Computed values

We ran r²SCAN on orthorhombic HfMnB$_4$ (hafnium manganese boride) (Pbam) and found that its volume is 9 Å³/atom.
We ran r²SCAN on monoclinic Th(SeO$_3$)$_2$ (C2/c) and found that its volume is 16 Å³/atom.